rhombohedral Ni1 S6 Ti3 in R-3, #148, +1.5% uniaxial strain along [1-100] by PBEsol+DMFT → largest long-lived d-shell local moment in the paramagnetic state 0.315 μ_B, maximum short-time (τ = 0) d-shell moment 1.500 μ_B, quasiparticle mass enhancement 1.464